r2SCAN+rVV10 gives the band of the rock of SiH3 bonded to Si (2 modes per cell) at the reacting site after the step SiH3CH3(g) → SiH3* + CH3* (at the two atoms of one dimer (bare Si and bare Si)) on otherwise H-terminated Si(001)-2×1 (2.4 nm² supercell) (remark: not checked against measurements; the product may have lower forms) an IR band intensity per simulation cell (electric field along the surface normal) of 0.6 km/mol.
PBEsol predicts that the band of the symmetric Ir-Al stretch of Al bonded to two C and three Ir (one mode per cell) at the reacting site before the step Cl* + AlMe2* → AlMe2Cl (earlier: AlMe2Cl monomer dissociates at its bond to Cl) on clean Ir(111) (1.0 nm² supercell) (remark: not checked against measurements) has an IR band intensity per simulation cell (electric field along the surface normal) of 4.2 km/mol.
r2SCAN+rVV10 gives the band of the rock of AsH2 bonded to Ge (one mode per cell) at the reacting site after the step AsH3(g) → AsH2* + H* (at the two atoms of one dimer (bare Ge and bare Ge)) on clean Ge(001)-(2×1) surface (2.6 nm² supercell) (remark: not checked against measurements; the product may have lower forms) an IR band intensity per simulation cell (electric field along the surface normal) of 1.3 km/mol.
rev-vdW-DF2 gives the band of the O-H stretch of hydrogen-bonded OH bonded to Si (the higher in wavenumber of 2 such; one mode per cell) at the reacting site before the step O-H* + SiMe3(OMe) → O-SiMe2(OMe)* + CH4 on a-SiO2 with 4.1 surface OH sites per nm² (1.5 nm² supercell) (remark: not checked against measurements; one small patch, and a learned potential made the glass) an IR band intensity per simulation cell (electric field along the surface normal) of 0.0 km/mol.
rev-vdW-DF2 gives the band of the bend of OH bonded to Ga and Hf (mixed with the rock of CH3 bonded to C; the higher in wavenumber of 2 such; one mode per cell) at the reacting site after the step O-H* + GaEt3 → O-GaEt2* + C2H6 on hydroxylated monoclinic HfO2(-111), with 2.3 terminal OH and 2.3 bridging OH per nm² (1.3 nm² cell) (remark: not checked against measurements; the product may have lower forms) an IR band intensity per simulation cell (electric field along the surface normal) of 17 km/mol.
PBEsol gives the band of the S-H stretch of weakly hydrogen-bonded SH bonded to three Zn (2 modes per cell) on zinc-blende ZnS(110), with one H2S for each top Zn, a third of them split into SH and H (1.2 nm² cell) (remark: not checked against measurements; rough, from few k-points) an integrated IR absorption intensity per cell, summed over both in-plane polarisations of 750 km/mol.
PBEsol predicts that the band of the C-H stretch of CH3 bonded to N (the 4th highest in wavenumber of 7 such; 5 modes per cell) at the reacting site after the step Ta(NMe2)5 → Ta(NMe2)4* + NMe2* on bare Ru(0001) (1.0 nm² cell) (remark: not checked against measurements; another conformer than in r2SCAN+rVV10; the product may have lower forms) has an IR band intensity per simulation cell (electric field along the surface normal) of 54 km/mol.
PBEsol gives the band of the rock of NH2 bonded to Si (mixed with the bend of CH bonded to two C and Ru; 2 modes per cell) at the reacting site after the step N-H* + RuCp2 → N-Ru(C5H5)* + CpH on β-Si3N4(0001) with 6.0 NH2/nm² and 6.0 NH/nm² (1.5 nm² supercell) (remark: not checked against measurements; the product may have lower forms; rough, from few k-points) an integrated IR absorption intensity per cell, summed over both in-plane polarisations of 280 km/mol.
PBEsol gives the band of the bend of OH bonded to two Zn (mixed with the twist of SiH2 bonded to two O; torsion of OH bonded to Si; the higher in wavenumber of 2 such; one mode per cell) at the reacting site after the step O-SiH2(NEt2)* + H2O → O-SiH2(OH)* + HNEt2 (earlier: SiH2(NEt2)2 binds at O-H and loses NEt2 as HNEt2) on amorphous InGaZnO4 with 6.9 OH per nm² (1.2 nm² cell) (remark: not checked against measurements; one small patch, and a learned potential made the glass; the product may have lower forms) an IR band intensity per simulation cell (electric field along the surface normal) of 12 km/mol.
r2SCAN+rVV10 gives the band of the bend of CH bonded to two C and two Mo (mixed with the C-C stretch of CH bonded to two C and Mo; the highest in wavenumber of 7 such; one mode per cell) at the reacting site before the step C5H5* + H* → CpH (earlier: CpH dissociates at a bond to H) on clean Mo(110) (1.1 nm² supercell) (remark: not checked against measurements) an IR band intensity per simulation cell (electric field along the surface normal) of 0.0 km/mol.
r2SCAN+rVV10 gives the band of the C-H stretch of CH3 bonded to N (the higher in wavenumber of 2 such; one mode per cell) at the reacting site after the step SiMe3(NMe2) → SiMe3* + NMe2* on bare InP(110) (1.5 nm² supercell) (remark: not checked against measurements; the product may have lower forms) an IR band intensity per simulation cell (electric field along the surface normal) of 26 km/mol.
rev-vdW-DF2 predicts that the band of the Al-N stretch of NH2 bonded to Al and Hf (mixed with the antisymmetric Al-N stretch of NH bonded to three Al; one mode per cell) at the reacting site after the step N-H* + HfCl4 → N-HfCl3* + HCl on AlN(10-10) with 1 ML NH2 atop surface Al and 1 ML H atop surface N (one per site) (0.9 nm² supercell) (remark: not checked against measurements; the product may have lower forms) has an IR band intensity per simulation cell (electric field along the surface normal) of 27 km/mol.
rev-vdW-DF2 predicts that the band of the symmetric Rh-O stretch of OH bonded to three Rh (one mode per cell) at the reacting site after the step H2O → OH* + H* (H2O dissociates at a bond to H) on clean Rh(111) (1.0 nm² supercell) (remark: not checked against measurements; the product may have lower forms) has an IR band intensity per simulation cell (electric field along the surface normal) of 2.1 km/mol.
r2SCAN+rVV10 predicts that the band of the Ga-N stretch of N bonded to two C and Ga (mixed with the antisymmetric Ga-N stretch of N bonded to three Ga and Si; one mode per cell) at the reacting site after the step SiMe3(NMe2) → SiMe3* + NMe2* on bare GaN(10-10) (1.0 nm² cell) (remark: not checked against measurements; the product may have lower forms) has an IR band intensity per simulation cell (electric field along the surface normal) of 1.2 km/mol.
r2SCAN+rVV10 gives the band of the antisymmetric Co-O stretch of O bonded to three Co and Mo (one mode per cell) at the reacting site after the step MoOCl4 → MoOCl3* + Cl* on bare Co(0001) (0.8 nm² cell) (remark: not checked against measurements; the product may have lower forms) an IR band intensity per simulation cell (electric field along the surface normal) of 0.0 km/mol.
PBEsol gives the band of the Si-O stretch of O bonded to three Mg and Si (mixed with the symmetric Mg-O stretch of O bonded to three Mg and Si; one mode per cell) at the reacting site after the step O-H* + SiMe3(NMe2) → O-SiMe3* + HNMe2 on hydroxylated MgO(111) surface (13.1 bridging OH/nm²) (0.9 nm² supercell) (remark: not checked against measurements; the product may have lower forms) an IR band intensity per simulation cell (electric field along the surface normal) of 130 km/mol.